DFT results

Formula, Symmetry, System, Method, Theoretical minimum direct band gap [eV]
ordered BaSe0.5Te0.5 (110) surface, "P4/mmm, no. 123", slab thickness = 16.9 Å, HISS+SOC, 2.522